Simulation summary

* Zr₆SnSi (Pm3̄): LDA density of states within about 0.4 eV of the Fermi energy 1.213 states/eV per atom, excess enthalpy over a mechanical mixture of Pm3̄n Zr₃Si and Pm3̄n Zr₃Sn 14.86 meV/atom, highest Γ-point phonon frequency of the simulation cell 232.3 cm^-1
* MgTiRhGa (F4̄3m): TM mh* (harmonic average over directions) 0.907 m_e
* BaSrLa2Ag8 (Immm): PBEsol (remark: without LO-TO splitting) top zone-centre optical mode 154 cm^-1
* Mg₄CdZnSe₆ (P2/m): PBEsol (remark: doubtful) low-frequency dielectric constant 30.0